When orthorhombic Na$_3$IrH$_6$ in Pnma, No. 62 is calculated with r2SCAN shifted to the HSE06 gap, the refractive index at 589 nm (along a) is 1.85, the refractive index at 589 nm (along b) is 1.84 and the refractive index at 589 nm (along c) is 1.82.
We ran r2SCAN+rVV10 on Rb2SrInSb2 in Ibam and found that its field gradient Vzz (Sb) is -23.0 ×10²¹ V/m², its field gradient's asymmetry (Sb) is 0.95, its quadrupole coupling size (Sb) is 302 MHz and its highest NQR line (Sb) is 80.4 MHz.